LaBiO2Se (#11) (-3% [001] uniaxial strain) was studied in r²SCAN, where its maximum distance from La to its first-shell neighbors equals 2.441 angstrom and its average transverse strain equals 1.049 %. Within r²SCAN, lanthanum selenide (LaSe2) (#71) (+2.25% (010) biaxial strain) is found to have a maximum distance from La to its first-shell neighbors of 3.313 angstrom and a strain component in the direction normal to (010) of -1.484 %. La4O4TeS (#65) (+0.8% (100) biaxial strain) was studied in r²SCAN, where its maximum distance from La to its first-shell neighbors equals 2.376 angstrom and its strain component in the direction normal to (100) equals -0.463 %. Within r²SCAN, Na2La4Ta2S11O (P1) (at 4.5 GPa) is found to have a maximum distance from La to its first-shell neighbors of 3.198 angstrom and a ΔV/V of -7.047 %. Within HSE06, barium lanthanum niobium oxide (Ba2LaNbO6) (#12) (-2% [100] uniaxial strain) is found to have a maximum distance from La to its first-shell neighbors of 2.388 angstrom and an average transverse strain of 0.593 %. Within r²SCAN, La4CuIn3 intermetallic (#25) (+1% [010] uniaxial strain) is found to have a maximum distance from La to its first-shell neighbors of 3.999 angstrom and an average transverse strain of -0.369 %. Within HSE06, barium lanthanum tantalum oxide (Ba2LaTaO6) (#12) (at 10 GPa) is found to have a maximum distance from La to its first-shell neighbors of 2.333 angstrom and a ΔV/V of -6.423 %.